r2SCAN gives Co8Mn5Ge3 [R-3m] a density of 8.71 g/cm³, a cohesive energy of 4.34 eV/atom and a states at Fermi level of 0.43 per eV per atom.
r2SCAN predicts that Cd2BaP2 [P6_3/mmc] has a density of 5.47 g/cm³, an energy above competing phases of 17 meV/atom and a cohesive energy of 2.93 eV/atom.
r2SCAN predicts that BeMn2B2 [I4_1/amd] has a density of 5.60 g/cm³, an energy above competing phases of 67 meV/atom, a cohesive energy of 4.86 eV/atom and a states at Fermi level of 0.28 per eV per atom.
r²SCAN+rVV10 gives SnRb2OSe2 [C2/m] a density of 4.04 g/cm³, an energy above competing phases of 99 meV/atom and a cohesive energy of 3.53 eV/atom.
r2SCAN predicts that pyrite-type palladium diantimonide has a density of 8.37 g/cm³, a cohesive energy of 3.41 eV/atom and a states at Fermi level of 0.295 per eV per atom. In experiments on PdSb2 (Pa-3), the density is 8.625 g/cm³ (pyrite, 298 K).
r²SCAN+U gives NiSrO2 [Cmcm] a density of 5.36 g/cm³ and an energy above competing phases of 128 meV/atom.
r2SCAN gives ZnSiSb2 [I-42d] a density of 5.10 g/cm³, an energy above competing phases of 45 meV/atom and a cohesive energy of 2.84 eV/atom.
r2SCAN gives SrLaTiO4 [I4mm] a density of 5.83 g/cm³, an energy above competing phases of 28 meV/atom, a cohesive energy of 6.48 eV/atom and a states at Fermi level of 0.26 per eV per atom.
r²SCAN+rVV10 gives NbBa2TlO6 [R-3] a density of 7.49 g/cm³, an energy above competing phases of -32 meV/atom and a cohesive energy of 5.74 eV/atom.
r2SCAN predicts that Ag4NaAs2 [R-3m] has a density of 7.11 g/cm³, a cohesive energy of 2.70 eV/atom and a states at Fermi level of 0.28 per eV per atom.
r²SCAN+U gives CoHfO3 [R-3] a density of 8.20 g/cm³ and an energy above competing phases of 82 meV/atom.
r²SCAN+rVV10 predicts that AlSeI [Pmn2_1] has a density of 4.12 g/cm³, an energy above competing phases of 16 meV/atom and a cohesive energy of 3.52 eV/atom. In the lab, AlSeI (monoclinic, P21/m) shows a density of 3.3 g/cm³.
vdW-DF-cx gives TlBr [P-6m2] a density of 6.71 g/cm³ and an energy above competing phases of 45 meV/atom. In experiments on TlBr (cubic, Pm-3m), the density is 7.557 g/cm³ (290.3 K).
r2SCAN gives KGeIO6 [P312] a density of 4.20 g/cm³, an energy above competing phases of 6 meV/atom and a cohesive energy of 3.71 eV/atom.
r²SCAN+U predicts that magnesium manganese(III) oxide (MgMn2O4) [I4_1/a] has a density of 4.35 g/cm³.
r2SCAN predicts that Au2CuLi [P4/mmm] has a density of 13.29 g/cm³, an energy above competing phases of -1 meV/atom, a cohesive energy of 3.40 eV/atom and a states at Fermi level of 0.25 per eV per atom.
r²SCAN+rVV10 gives LuAgOSe [Ibca] a density of 8.97 g/cm³, an energy above competing phases of 45 meV/atom and a cohesive energy of 5.46 eV/atom.
r²SCAN+rVV10 gives Bi3YbLi7 [I4mm] a density of 6.03 g/cm³, an energy above competing phases of 49 meV/atom, a cohesive energy of 2.58 eV/atom and a states at Fermi level of 0.03 per eV per atom.
r2SCAN gives alpha-quartz-type aluminium orthophosphate a density of 2.61 g/cm³, an energy above competing phases of -81 meV/atom and a cohesive energy of 5.92 eV/atom. When it is measured, the density is 2.56 g/cm³ (berlinite).
PBE predicts that beta-silver bismuth diselenide has a density of 7.80 g/cm³, an energy above competing phases of 15 meV/atom and a cohesive energy of 2.84 eV/atom. In the lab, AgBiSe2 (P-3m1) shows a density of 7.95 g/cm³ (300 K, X-ray density).
PBE predicts that AlLi3P2 [Ibam] has a density of 1.83 g/cm³, an energy above competing phases of -70 meV/atom and a cohesive energy of 3.30 eV/atom. Experiment gives AlLi3P2 (orthorhombic) a density of 1.866 g/cm³ (X-ray density).
r²SCAN+U predicts that Mn3Ba4O9 [Imm2] has a density of 5.99 g/cm³ and an energy above competing phases of 16 meV/atom.
r2SCAN gives CuZr5Ge3 [P6_3/mcm] a density of 7.29 g/cm³, an energy above competing phases of 49 meV/atom, a cohesive energy of 5.62 eV/atom and a states at Fermi level of 0.67 per eV per atom.
r2SCAN gives Ta2UB6 [P6/mmm] a density of 12.53 g/cm³, an energy above competing phases of -49 meV/atom, a cohesive energy of 7.26 eV/atom and a states at Fermi level of 0.37 per eV per atom.
r²SCAN+D4 gives C5H5NCl2 [Cm] a density of 1.49 g/cm³ and an energy above competing phases of 361 meV/atom.
r2SCAN predicts that RaNiMn2O6 [C2/m] has a density of 5.89 g/cm³, an energy above competing phases of 18 meV/atom and a cohesive energy of 5.10 eV/atom.
r²SCAN+rVV10 gives FeAgK2Cl6 [P2_1/c] a density of 3.10 g/cm³, an energy above competing phases of -9 meV/atom and a cohesive energy of 3.34 eV/atom.
r2SCAN predicts that 2H-barium cobaltate [P6_3/mmc] has a density of 6.22 g/cm³, an energy above competing phases of -61 meV/atom, a cohesive energy of 5.11 eV/atom and a states at Fermi level of 0.50 per eV per atom. Experiment gives it a density of 6.1 g/cm³ (BaNiO3 type).
r2SCAN predicts that Sm2Bi [Pnma] has a density of 8.92 g/cm³, an energy above competing phases of 55 meV/atom and a states at Fermi level of 0.46 per eV per atom.
r²SCAN+D3 predicts that Ti2CuH2 [I4/mmm] has a density of 5.48 g/cm³, an energy above competing phases of 57 meV/atom and a states at Fermi level of 0.61 per eV per atom.
r2SCAN gives UIrSi [Pnma] a density of 13.83 g/cm³ and a states at Fermi level of 0.47 per eV per atom.
r²SCAN+rVV10 gives TiRb2N2 [Ibam] a density of 4.05 g/cm³, an energy above competing phases of 37 meV/atom and a cohesive energy of 4.08 eV/atom.